First-principles data

| Crystal | Method | Remark | Result |
|---|---|---|---|
| MoP (0001) (P$\bar{6}$m2) on a Ba$_3$MgNb$_2$O$_9$ (0001) (P$\bar{3}$m1) substrate | r2SCAN+rVV10 | - | shortest distance across the interface 2.20 Å; interface dipole potential 3.24 eV |
| TiAl (101) (P4/mmm)/KInTe$_2$ (100) (I4/mcm) interface | r2SCAN+rVV10 with HSE06 band edges | this method failed a lab check: a barrier's change between two metals on one substrate | Schottky barrier height for electrons -0.0526 eV; Schottky barrier height for holes 1.66 eV |
| ScN (100) (Fm$\bar{3}$m) on a Zr$_3$GeO$_8$ (001) (I$\bar{4}$2m) substrate | r2SCAN+rVV10 | - | work of separation 1.54 J/m²; shortest distance across the interface 2.04 Å; interface dipole potential -1.63 eV |
| Mg(OH)2 on WSi2N4 | HSE06 with r2SCAN's spin-orbit shift | - | computed bandgap of WSi$_2$N$_4$ 2.73 eV; computed bandgap of Mg(OH)$_2$ 4.69 eV |
| PbTiO$_3$/PbSn$_{0.5}$Ti$_{0.5}$O$_3$ heterostructure, (001) orientation, at the in-plane lattice constant of SrTiO$_3$ | a dielectric-dependent hybrid + SOC | this method failed a lab check: barrier for electrons | conduction band discontinuity ΔE$_c$ (positive if higher in PbSn$_{0.5}$Ti$_{0.5}$O$_3$) 0.451 eV |
| Im-3m Ta(100) on P63/mmc BaAgP(10-10) | r2SCAN+rVV10 | - | shortest distance across the interface 2.65 Å; interface dipole potential 0.784 eV |
| Al$_{0.3125}$Ga$_{0.6875}$P$_{0.6875}$Sb$_{0.3125}$/Ge heterostructure, (110) orientation, at the in-plane lattice constant of Ge | HSE06 + SOC | this method failed a lab check: barrier for electrons | conduction band discontinuity ΔE$_c$ (positive if higher in Ge) -0.231 eV |
| ZrTe$_2$ (0001) (P$\bar{3}$m1)/Cs$_2$ZrCl$_6$ (110) (Fm$\bar{3}$m) interface | r2SCAN+rVV10 with HSE06 band edges | this method failed a lab check: a barrier's change between two metals on one substrate | Schottky barrier height for electrons 1.74 eV; Schottky barrier height for holes 3.18 eV |